[r²SCAN+U] BiCrSnO6 (P42nm), at 300 K: median free path (heat carriers) = 110 nm, median speed (heat carriers) = 3.3 km/s, median lifetime (heat carriers) = 30 ps
[r2SCAN] α-lithium aluminium oxide (R-3m, #166), at 300 K: median free path (heat carriers) = 16 nm, median speed (heat carriers) = 5.8 km/s, median lifetime (heat carriers) = 2.8 ps